Calculated properties

At the r2SCAN meta-GGA level, SrLa2Ir9 (R-3m) shows a ρ × λ (worst axis) of 18.8 ×10⁻¹⁶ Ω m².